Simulation summary

monoclinic Ba$_{2}$IrCuS$_{4}$O$_{2}$ (space group C2/m)
functional: r2SCAN meta-GGA
remark: doubtful: it includes the strain energy of another functional's geometry
mixing enthalpy with respect to I4/m Ba$_{2}$IrCuO$_{6}$ and I4/m Ba$_{2}$IrCuS$_{6}$: 65.10 meV atom⁻¹